Calculated properties

crystal	space group	case	theory	result
RbAuTe	No. 194	(11-20) slab, d_slab = 9.4 Å	HSE12s	calculated band gap 2.5 eV
LaRh2P2	No. 154	neutral native Rh interstitial (Rh_i), calculated in a cell of 30 atoms	HSE06 hybrid DFT	density of states within about 0.4 eV of the Fermi level 0.338 states/eV per atom
NaIrS2	No. 164	-	vdW-DF3-opt2	mean electron effective mass 0.37 electron masses
Ga2NP	No. 8	(010) slab, d_slab = 8.8 Å	r2SCAN-L	electron affinity 4.3 eV
CuV2O6	No. 2	(110) slab, d_slab = 9.6 Å	PET-OMat-S (machine-learned potential)	surface energy 0.6 J/m²
YFe2Ge2	I4/mmm	-	PBEsol+DMFT	largest lasting moment of a d shell in the paramagnet 0.626 μB; largest instantaneous moment of a d shell 1.836 μB
Hf2Ti3CN4	No. 107	(110) slab, d_slab = 4.4 Å	rMS-RPBEl	work function 2.7 eV
Cd3STe2	Imm2	P substituting for S, 1 in 5	HSE06 hybrid DFT	substitution energy 2.4 eV